DFT results

Ce3UB3C5 in No. 25; MS-B86bl (remark: doubtful: it includes the strain energy of another functional's geometry); energy of mixing ΔE_mix (reference states: U4B3C5 and Ce4B3C5, both in space group Pmm2) 23.89 meV atom⁻¹